Calculated properties

Crystal	Space group	Case	Method	Remark	Binding energy (positive if they attract) [eV]
Cu	Fm-3m	Al-Ru pair (Al on Cu's site and Ru on Cu's site), 108-site supercell, 4.41 Å apart, on lattice sites 4.37 Å apart, sharing 2 host neighbours	r²SCAN	this method missed its lab check on indium's pairs in Cu and Ag	0.055